{"formula": "YTiCu6", "sg": "Pmm2", "xc": "WC", "DOS within ~0.4 eV of E_F [states/eV per atom]": 0.584}
{"formula": "monoclinic GaIn₅As₂Sb₄(100)", "sg": "C2", "case": "d_slab = 20.1 Å", "xc": "DFT-PBEsol", "electron work function [eV]": 4.52}
{"formula": "TaS2", "sg": "R-3m", "case": "Ge substituting for S (site 1 of 2), 25% Ge", "xc": "DFT-HSE06", "DOS within ~0.4 eV of E_F [states/eV per atom]": 0.376}
{"formula": "orthorhombic Co₂NbScSb₂(010)", "sg": "Pmn2₁", "case": "d_slab = 8.4 Å", "xc": "DFT-HSE06", "mean NN distance [angstrom]": 2.447, "slab thickness d between the centres of the outermost atoms [angstrom]": 6.681, "minimum atomic pair distance r_min [angstrom]": 2.259}
{"formula": "hexagonal VCsI₃(101̄0)", "sg": "P6₃/mmc", "case": "d_slab = 20.7 Å", "xc": "DFT-r2SCAN", "remark": "not the ground state", "surface energy γ [J m-2]": 0.09}
{"formula": "Y2CuAl3", "sg": "P3m1", "case": "Ag substituting for Cu, 1 in 4", "xc": "DFT-PBEsol", "substitutional energy [eV]": -0.11}
{"formula": "KFeSSe", "sg": "P2", "case": "neutral K vacancy (site 1 of 2), 48-atom cell, from the pure elements", "xc": "DFT-r2SCAN", "ΔE_f [eV]": 3.34}
{"formula": "AcOBr", "sg": "P4/nmm", "case": "(100) surface, 6.4 Å film", "xc": "DFT-PBEsol", "surface energy γ [J m-2]": 0.75}
{"formula": "rhombohedral AgAlSe₂ (silver aluminum selenide)", "sg": "R3̄m", "case": "(112̄0) facet, d_slab = 5.6 Å", "xc": "SCAN", "electron affinity χ [eV]": 4.34}
{"formula": "monoclinic TeBr₄ (tellurium tetrabromide)", "sg": "C2/c", "xc": "DD-r2SCANH", "calculated maximum gap around the Fermi energy [eV]": 3.632, "calculated electronic gap between occupied and empty levels [eV]": 3.632}
{"formula": "Ca3FeN3", "sg": "Cmcm", "xc": "HISS", "magnetic moment per atom [μ_B/atom]": 0.43}
{"formula": "Ga8Te4SeS3", "sg": "Pm", "case": "neutral H interstitial, 32-atom cell", "xc": "rVV10", "calculated electronic gap between occupied and empty levels [eV]": 0.000}
{"formula": "cubic CoRuMnV(110)", "sg": "F4̄3m", "case": "d_slab = 8.2 Å", "xc": "r2SCAN+rVV10", "remark": "doubtful", "DOS within ~0.2 eV of E_F [states/eV per atom]": 0.685, "spin polarization near the Fermi level [%]": -21.30, "highest spin moment of any atom [Bohr magnetons]": 3.971}
{"formula": "monoclinic In₃Se₄(110)", "sg": "C2/m", "case": "d_slab = 7.6 Å", "xc": "DFT-r2SCAN", "mean NN distance [angstrom]": 2.642, "slab thickness d between the centres of the outermost atoms [angstrom]": 6.574, "minimum atomic pair distance r_min [angstrom]": 2.567}
{"formula": "hexagonal Fe₃Mn(0001)", "sg": "P6₃/mmc", "case": "d_slab = 9.7 Å", "xc": "DFT-HSE06", "remark": "doubtful", "DOS within ~0.2 eV of E_F [states/eV per atom]": 0.480, "spin polarization near the Fermi level [%]": -27.27}
{"formula": "Sn₃Se₂S₄", "case": "two-dimensional structure", "xc": "DFT-PBEsol", "E_f [eV per atom]": -0.39}
{"formula": "Bi2WO6", "sg": "C2/m", "xc": "DFT-r2SCAN", "remark": "doubtful", "orientationally averaged effective hole mass (harmonic average) [m_0]": 1.985}
{"formula": "tetragonal AgCsCl₂(100)", "case": "d_slab = 7.4 Å", "xc": "MGGAC", "ionisation energy [eV]": 5.61}
{"formula": "monoclinic Ni₈Co₄Fe(110)", "sg": "C2/m", "case": "d_slab = 9.5 Å", "xc": "HISS", "calculated band gap [eV]": 0.00}
{"formula": "rhombohedral Co₇Fe₂Sc₃", "sg": "R3̄m", "case": "Os_Fe defect, substituted fraction x = 1/6", "xc": "DFT-PBEsol", "DOS within ~0.4 eV of E_F [states/eV per atom]": 1.257, "spin polarization near the Fermi level [%]": -28.95, "M_tot per cell [Bohr magnetons]": 25.56, "highest spin moment of any atom [Bohr magnetons]": 2.214}
{"formula": "Ca5Bi3", "sg": "P63/mcm", "case": "As substituting for Bi, 1 in 12", "xc": "DFT-PBEsol", "substitutional energy [eV]": -0.38}
{"formula": "monoclinic Mo₄Hf₂CN₅", "sg": "C2", "case": "neutral V_Hf defect, 36 atoms per supercell", "xc": "DFT-HSE06", "DOS within ~0.4 eV of E_F [states/eV per atom]": 0.232}
{"formula": "monoclinic In₆P₅As(100)", "sg": "C2", "case": "d_slab = 12.5 Å", "xc": "HISS", "ionisation energy [eV]": 5.80}
{"formula": "monoclinic ZrS₃ (zirconium trisulfide)", "sg": "P2₁/m", "case": "Fe_S defect (site 1 of 3), 4.17% Fe doping", "xc": "r2SCAN+rVV10", "M_tot per cell [Bohr magnetons]": 2, "highest spin moment of any atom [Bohr magnetons]": 2.583}